DFT results

Formula; Space group; Case; Functional; Remark; Result
NbTi3Se8; P-4m2; at 1 GPa; PBEsol; doubtful; "density of states within about 0.4 eV of the Fermi level 0.642 states/eV per atom; spin polarisation near the Fermi level 28.66 %"
Ru2CoNiGe4; R-3m; -; SevenNet-0 (machine-learned potential); doubtful: it relaxed to a cell whose proportions differ from the given one's by over 8%; energy of formation -0.1 eV/atom